{"compound": "O interstitial at the Σ3 [1-10](111) symmetrical tilt boundary of bcc Mo", "system": "one O atom per 0.17 nm² of boundary, pulled along its normal at 0 K with the lateral lattice held, 30-site bicrystal 4.5 Å across at its narrowest with boundaries 14 Å apart", "method": "RPBE", "remark": "not checked against measurements", "relative change in ideal tensile strength σ_max from the clean-boundary value [%]": -48.5}
{"compound": "fcc Cu bicrystal with substitutional Ge at its Σ5 (210)[001] symmetric tilt boundary", "system": "one Ge atom per 0.14 nm² of boundary, pulled along its normal at 0 K with the lateral lattice held, 30-site bicrystal 3.6 Å across at its narrowest with boundaries 12 Å apart", "method": "RPBE", "remark": "not checked against measurements", "relative change in ideal tensile strength σ_max from the clean-boundary value [%]": -27.2}